Simulation summary

r²SCAN predicts that InSn2Y5 (I4/mcm) has an electrons per atom (filled shells, Sn 5s) of 1.3, a band centre from the Fermi level (filled shells, Sn 5s) of -7.61 eV, an electrons per atom (filled shells, Sn 5p) of 3.1 and a band centre from the Fermi level (filled shells, Sn 5p) of -2.25 eV.

r2SCAN+rVV10 gives C16H17AlBrNS (P-1) a distance to the next valence band of 0.01 eV.

r2SCAN+rVV10 gives C13H12N4O2S2 (P-1) a distance to the next valence band of 0.02 eV.

HSE predicts that RaSe2 (C2/c) has a calculated least direct gap of 1.80 eV, a calculated band gap with spin-orbit coupling of 1.69 eV and a calculated least direct gap with spin-orbit coupling of 1.73 eV.

r2SCAN+rVV10 predicts that Br5LiNa2Zn (Cmc21) has a formation energy of -1.49 eV/atom.

r2SCAN with spin–orbit coupling gives Al2Br7K (P21/c) a valence spin splitting of 0.00 meV, a valence spin splitting coefficient α of 0.00 eV Å, a conduction spin splitting of 0.00 meV and a conduction spin splitting coefficient α of 0.00 eV Å.

r2SCAN+rVV10 predicts that Cl6H2Sb (C2/c) has an electron density of states mass of 13 m_e, an effective density of conduction states at 300 K of 1.1e+21 per cm³, a distance to the next conduction band of its spin of 0.00 eV, a hole mass of 4.1 m_e, a hole density of states mass of 3.1 m_e and an effective density of valence states at 300 K of 1.3e+20 per cm³.

r²SCAN predicts that CuGa3Si2Y3 (P-62m) has a volume of 19.1 Å³/atom.

r²SCAN predicts that CeIrO6Ra2 (Fm-3m) has a volume of 15.4 Å³/atom.

HSE predicts that CrHg2O6Pa (R-3) has a sizes of the largest moments within atomic spheres (Cr) of 2.47 μB.

r2SCAN+rVV10 predicts that AgBr6KTl (C2) has an electron mass (along b) of 2.1 m_e, an electron mass (at 2° from c) of 12 m_e and an electron mass (at 2° from the normal to the bc plane) of 43 m_e.

r2SCAN+rVV10 gives LaOSnTe2 (P4/nmm) an electrons per atom (filled shells, La 5d) of 1.4, a band centre from the Fermi level (filled shells, La 5d) of -3.32 eV, an electrons per atom (filled shells, La 4f) of 0.2, a band centre from the Fermi level (filled shells, La 4f) of -2.48 eV, an electrons per atom (filled shells, Sn 5s) of 1.6 and a band centre from the Fermi level (filled shells, Sn 5s) of -7.01 eV.

r2SCAN+rVV10 gives CaIn4Se8Sn (R3m) an interband ε2 (0.5 eV) of 0.41, an interband ε2 (0.75 eV) of 2.8, an interband ε2 (1 eV) of 1.3, an interband ε2 (1.25 eV) of 1.6, an interband ε2 (1.5 eV) of 1.0 and an interband ε2 (2 eV) of 2.5.

r2SCAN+rVV10 gives MgIn3Bi2 (I41/amd) a wavelength (dip in reflectance) of 400 nm and a reflectance (dip in reflectance) of 68 %.

HSE gives Sr3CaPtO6 (R-3c) a calculated band gap of 4.14 eV.

r²SCAN gives GaO4Os (I41md) an interband onset of 0.87 eV, a sunlight absorbed by an opaque piece of 69 %, a daylight through a 10 nm film of 63 %, a width of hyperbolic range of 0.00 eV and a mean interband ε2 from 800 to 2500 nm of 2.6.

r2SCAN+rVV10 predicts that C18H12MnNO7 (P-1) has a mean Bader basin volume (N) of 12.0 Å³, a mean Bader basin volume (H) of 6.3 Å³, a mean Bader basin volume (Mn) of 8.0 Å³, a mean Bader basin volume (C) of 9.9 Å³ and a mean Bader basin volume (O) of 17.7 Å³.

r2SCAN+U gives Cr3Li2O8W (Cc) a Curie Weiss temperature of -84 K.

r²SCAN gives Ge4LaY2 (Immm) a states at the Fermi level per eV per atom of its element (La 5d) of 0.49, a states at the Fermi level per eV per atom of its element (La 4f) of 0.082, a states at the Fermi level per eV per atom of its element (Y 4d) of 0.44, a states at the Fermi level per eV per atom of its element (Ge 4s) of 0.043 and a states at the Fermi level per eV per atom of its element (Ge 4p) of 0.24.

r²SCAN gives CdC7H2O6·3H2O (P1) an elastic constant (C24) of 8.8 GPa, an elastic constant (C25) of -2.0 GPa, an elastic constant (C26) of -13.7 GPa, an elastic constant (C34) of 24.6 GPa, an elastic constant (C35) of 3.1 GPa and an elastic constant (C36) of -8.7 GPa.

r2SCAN+rVV10 predicts that Ag2AsSe5 (P1) has an electrons per atom (filled shells, Ag 4d) of 9.8, a band centre from the Fermi level (filled shells, Ag 4d) of -4.00 eV, an electrons per atom (filled shells, As 4s) of 1.8, a band centre from the Fermi level (filled shells, As 4s) of -10.89 eV, an electrons per atom (filled shells, As 4p) of 2.9 and an electrons per atom (filled shells, Se 4p) of 4.3.

r²SCAN gives Cu2Sc3Zr (P4mm) a mean Bader charge (Sc) of 1.11 e, a mean Bader charge (Zr) of 0.13 e and a mean Bader charge (Cu) of -1.62 e.

r2SCAN+rVV10 gives BaBiCa (I4/mmm) an electrons per atom (filled shells, Ba 5p) of 6.0, a band centre from the Fermi level (filled shells, Ba 5p) of -14.45 eV, an electrons per atom (filled shells, Bi 6s) of 1.9, a band centre from the Fermi level (filled shells, Bi 6s) of -10.62 eV, an electrons per atom (filled shells, Bi 6p) of 4.9 and a band centre from the Fermi level (filled shells, Bi 6p) of -2.13 eV.

r²SCAN predicts that La2RuPd (Amm2) has a colour CIELAB (L*) of 77, a colour CIELAB (a*) of 2, a colour CIELAB (b*) of 3 and a colour CIELAB (C*) of 4.